[LDA] tetragonal KBH₄(100) surface, 9.3 Å thin film (remark: doubtful: it includes the strain energy of another functional's geometry): surface energy = 0.28 J/m²
[HSE06] Hf₂Co₃Si₄(001) surface in P2₁/c, 9.6 Å thin film (remark: doubtful: it includes the strain energy of another functional's geometry): surface energy = 2.49 J/m²